Computed values

formula  symmetry  case  method  remark  result
manganese aluminum  Pm3̄m, cubic  In-for-Mn substitution (InMn), 1 out of 16  HSE06  doubtful  total magnetization of the cell 53.94 μ_B
ilmenite cadmium metastannate  R3̄, rhombohedral  Fe-for-Sn substitution (FeSn), 1 out of 8  PBEsol  -  total magnetization of the cell 3.926 μ_B; maximum atom-resolved spin moment 3.038 μ_B
delafossite CuGaO2  R-3m  Mo substituting for Ga, 25% Mo  PBEsol+SOC  -  total magnetization of the cell 2.995 μ_B; maximum atom-resolved spin moment 2.375 μ_B; highest atom-resolved orbital moment m_L in absolute value 0.059 μ_B
Au3 C6 K1 N6 Ni1  P312, trigonal  neutral H interstitial defect (Hᵢ), 34-atom supercell  PBEsol  -  total magnetization of the cell 3 μ_B; maximum atom-resolved spin moment 1.560 μ_B
Ga1 Mn1  R3̄m, rhombohedral  Si-for-Ga substitution (SiGa) (site 1 of 3), 1 out of 13  HISS  doubtful  total magnetization of the cell 45.49 μ_B
Ga6P2As3Sb  Pmm2  neutral P vacancy, 24-atom cell  mTASK  doubtful  total magnetization of the cell 0.111 μ_B; maximum atom-resolved spin moment 0.018 μ_B
Ba1 Co1 O2  P3₁21, trigonal  neutral H interstitial defect (Hᵢ), 36-atom supercell  vdW-DF-C09  -  total magnetization of the cell 26 μ_B; maximum atom-resolved spin moment 2.475 μ_B
Hf1 Mg2 O6 Sn1  R3, rhombohedral  neutral Mg-site vacancy (VMg) (site 2 of 2), 40-atom supercell  MGGAC  -  total magnetization of the cell 2 μ_B; maximum atom-resolved spin moment 0.300 μ_B
alpha-sodium monouranate  -  Mg-for-Na substitution (MgNa), 1 out of 8  DD-RSH-CAM  -  total magnetization of the cell 1 μ_B
NbAs2  C2/m  Cr substituting for Nb, 16.7% Cr  r²SCAN+rVV10  doubtful  total magnetization of the cell 1.006 μ_B
Ba1 Cl1 N3  P2₁/m, monoclinic  neutral N on the Cl site (NCl), 30-atom supercell  optB88-vdW  -  total magnetization of the cell 2 μ_B; maximum atom-resolved spin moment 1.700 μ_B
breyite (calcium metasilicate)  -  Bi-for-Si substitution (BiSi) (site 1 of 3), 1 out of 6  r²SCAN+rVV10  -  total magnetization of the cell 1 μ_B; maximum atom-resolved spin moment 0.317 μ_B
Sc3In3Ga2N8  P2/m  neutral In vacancy (site 2 of 2), 32-atom cell  N12  doubtful: the moment doesn't fit the electron count, so bands are partly filled on this k-mesh  total magnetization of the cell 2.337 μ_B; maximum atom-resolved spin moment 0.230 μ_B
Al2 As1 P1  P3m1, trigonal  Sn-for-Al substitution (SnAl) (site 5 of 8), 1 out of 32  HISS  doubtful  total magnetization of the cell 0.500 μ_B; maximum atom-resolved spin moment 0.077 μ_B
F6 Ir1 Zn1  R3̄, rhombohedral  neutral Ir on the Zn site (IrZn), 32-atom supercell  SOGGA  -  total magnetization of the cell 3 μ_B; maximum atom-resolved spin moment 0.658 μ_B
gamma-silicon nitride  -  Nb-for-Si substitution (NbSi) (6-fold site), with 4.17% niobium  PBEsol  -  total magnetization of the cell 1 μ_B; maximum atom-resolved spin moment 0.475 μ_B
silicon diselenide  P2₁/c, monoclinic  Pd-for-Si substitution (PdSi) (site 2 of 2), 1 out of 8  PBEsol  doubtful  total magnetization of the cell 0.123 μ_B; maximum atom-resolved spin moment 0.070 μ_B
Ta3N5  Cmcm  Ru substituting for Ta (site 2 of 2), 1 in 18  r²SCAN+D3(BJ)-ATM  -  total magnetization of the cell 3 μ_B; maximum atom-resolved spin moment 1.570 μ_B
Mo1 Se3 Te5 W3  P3m1, trigonal  Pt-for-W substitution (PtW) (next to 6 Se), 1 out of 9  HLE16  doubtful: the moment doesn't fit the electron count, so bands are partly filled on this k-mesh  total magnetization of the cell 2.102 μ_B; maximum atom-resolved spin moment 1.286 μ_B
cesium zirconate  Cmcm, orthorhombic  neutral Zr-site vacancy (VZr), 36-atom supercell  vdW-DF2  -  total magnetization of the cell 4 μ_B; maximum atom-resolved spin moment 0.826 μ_B
stannite-type copper cadmium tin selenide  -  Ta-for-Sn substitution (TaSn), 1 out of 4  LDA  doubtful  total magnetization of the cell 0.251 μ_B; maximum atom-resolved spin moment 0.102 μ_B
Ge1 K2 Se3  P1̄, triclinic  Cl-for-Se substitution (ClSe) (site 1 of 3), 1 out of 18  r2SCAN  -  total magnetization of the cell 1 μ_B; maximum atom-resolved spin moment 0.205 μ_B
Co1 O6 Sr3 Zn1  R3̄c, rhombohedral  In-for-Zn substitution (InZn), 1 out of 4  r2SCAN  -  total magnetization of the cell 3 μ_B; maximum atom-resolved spin moment 0.707 μ_B
Cd1 Mg3 Te4  P4̄m2, tetragonal  Sb-for-Te substitution (SbTe) (next to 2 Cd and 2 Mg), 1 out of 16  r2SCAN  doubtful  total magnetization of the cell 0.333 μ_B; maximum atom-resolved spin moment 0.110 μ_B
Cu2CdGeTe4  I-42m  Y substituting for Cd, 1 in 4  TPSSh  doubtful  total magnetization of the cell 0.250 μ_B; maximum atom-resolved spin moment 0.044 μ_B
copper(I) tetracyanoborate  P4̄3m, cubic  Ga-for-N substitution (GaN), 1 out of 16  r²SCAN+D3(BJ)-ATM  -  total magnetization of the cell 2 μ_B; maximum atom-resolved spin moment 0.799 μ_B
CuAlF6  R-3  neutral H interstitial, 32-atom cell  r2SCAN  -  total magnetization of the cell 7 μ_B; maximum atom-resolved spin moment 1.198 μ_B
Cu1 La1 O3  Ama2, orthorhombic  Ba-for-La substitution (BaLa), 1 out of 6  PBEsol  -  total magnetization of the cell 0.995 μ_B; maximum atom-resolved spin moment 0.085 μ_B
manganese(II,III) oxide  I4₁/a, tetragonal  neutral O-site vacancy (VO), 28-atom supercell  r2SCAN  -  total magnetization of the cell 12 μ_B; maximum atom-resolved spin moment 4.484 μ_B
Ni2SiO4  Fd-3m  Be substituting for Ni, 12.5% Be  r²SCAN+rVV10  -  total magnetization of the cell 14 μ_B; maximum atom-resolved spin moment 1.679 μ_B
Co2 Ge1 Mg2  C2/m, monoclinic  Si-for-Ge substitution (SiGe), 1 out of 6  PBEsol  doubtful  total magnetization of the cell 0.000 μ_B; maximum atom-resolved spin moment 0.000 μ_B
beta-bismuth tantalate  -  Fe-for-Ta substitution (FeTa) (site 2 of 2), with 12.5% iron  r2SCAN  -  total magnetization of the cell 3 μ_B; maximum atom-resolved spin moment 2.294 μ_B